Simulation summary

formula & system & method & remark & segregation energy relative to the most stable site in bulk Ru (negative = favourable) [eV] \\
\hline
Hf diffusing along the (11-22)[1-100] STGB of hcp Ru & - & PBEsol & the same calculation in r2SCAN missed its lab check & -0.57 \\
O diffusion along the coincidence interface between Ru (0001) and the Ti-terminated (111) face of TiN & matched at 16:13 surface cells, rotated by 13.9°, TiN strained by 0.3% and 0.3% & PBEsol & the same calculation in r2SCAN missed its lab check; an idealized interface & -3.73 \\